compound; symmetry; theory; result
Sr-Cu-In compound Sr2CuIn3; Cm, #8; r²SCAN; "absorptive part of the interband relative permittivity at 3 eV 11; absorptive part of the interband relative permittivity at 5 eV 4.1"
Sc-Mg compound Sc5Mg4; P6_3/mcm, #193; r²SCAN; "absorptive part of the interband relative permittivity at 0.5 eV 77; absorptive part of the interband relative permittivity at 0.75 eV 42; absorptive part of the interband relative permittivity at 1 eV 22; absorptive part of the interband relative permittivity at 1.25 eV 20; absorptive part of the interband relative permittivity at 1.5 eV 19; absorptive part of the interband relative permittivity at 2 eV 16"
La-Ag-Zn compound La2AgZn6; Fm-3m, #225; r²SCAN; "absorptive part of the interband relative permittivity at 3 eV 6.2; absorptive part of the interband relative permittivity at 5 eV 7.4"
La2YTe4; I-42d; r2SCAN+rVV10; "absorptive part of the interband relative permittivity at 3 eV 11; absorptive part of the interband relative permittivity at 5 eV 9.5"
La-Ni-Ag compound La12Ni6Ag; Im-3, #204; r²SCAN; "absorptive part of the interband relative permittivity at 0.5 eV 99; absorptive part of the interband relative permittivity at 0.75 eV 63; absorptive part of the interband relative permittivity at 1 eV 51; absorptive part of the interband relative permittivity at 1.25 eV 35; absorptive part of the interband relative permittivity at 1.5 eV 29; absorptive part of the interband relative permittivity at 2 eV 16"
La2Ir3AuGa4; P-4m2; r²SCAN; "absorptive part of the interband relative permittivity at 3 eV 12; absorptive part of the interband relative permittivity at 5 eV 8.4"
Al3Cu2IrZr2Hf; Amm2, #38; r²SCAN; "absorptive part of the interband relative permittivity at 0.5 eV 41; absorptive part of the interband relative permittivity at 0.75 eV 30; absorptive part of the interband relative permittivity at 1 eV 31; absorptive part of the interband relative permittivity at 1.25 eV 29; absorptive part of the interband relative permittivity at 1.5 eV 25; absorptive part of the interband relative permittivity at 2 eV 21"
Co-Pd-Cu compound CoPd6Cu; P4/mmm, #123; r²SCAN; "absorptive part of the interband relative permittivity at 3 eV 10; absorptive part of the interband relative permittivity at 5 eV 5.2"
Hf-Zr-Au compound HfZr2Au; P4mm, #99; r²SCAN; "absorptive part of the interband relative permittivity at 0.5 eV 79; absorptive part of the interband relative permittivity at 0.75 eV 55; absorptive part of the interband relative permittivity at 1 eV 42; absorptive part of the interband relative permittivity at 1.25 eV 40; absorptive part of the interband relative permittivity at 1.5 eV 32; absorptive part of the interband relative permittivity at 2 eV 27"
iron cobalt germanide Fe3Co3Ge2; Pmmm, #47; r²SCAN; "absorptive part of the interband relative permittivity at 0.5 eV 52; absorptive part of the interband relative permittivity at 0.75 eV 47; absorptive part of the interband relative permittivity at 1 eV 33; absorptive part of the interband relative permittivity at 1.25 eV 25; absorptive part of the interband relative permittivity at 1.5 eV 27; absorptive part of the interband relative permittivity at 2 eV 24"
calcium magnesium copper silicide CaMg2Cu2Si2; R-3m, #166; r²SCAN; "absorptive part of the interband relative permittivity at 3 eV 19; absorptive part of the interband relative permittivity at 5 eV 7.0"
cerium copper silicide CeCu2Si2; I4/mmm, #139; r²SCAN; "absorptive part of the interband relative permittivity at 3 eV 13; absorptive part of the interband relative permittivity at 5 eV 11"
Mg3Rh5B2; P4/mbm; r²SCAN; "absorptive part of the interband relative permittivity at 0.5 eV 49; absorptive part of the interband relative permittivity at 0.75 eV 42; absorptive part of the interband relative permittivity at 1 eV 27; absorptive part of the interband relative permittivity at 1.25 eV 18; absorptive part of the interband relative permittivity at 1.5 eV 17; absorptive part of the interband relative permittivity at 2 eV 14"
Sc-Ir-Al compound ScIrAl; Pnma, #62; r²SCAN; "absorptive part of the interband relative permittivity at 3 eV 14; absorptive part of the interband relative permittivity at 5 eV 9.7"
scandium iridium silicide ScIr6Si4; P-6m2, #187; r²SCAN; "absorptive part of the interband relative permittivity at 3 eV 15; absorptive part of the interband relative permittivity at 5 eV 11"
scandium tin phosphide Sc2SnP; Cmcm, #63; r²SCAN; "absorptive part of the interband relative permittivity at 3 eV 14; absorptive part of the interband relative permittivity at 5 eV 9.1"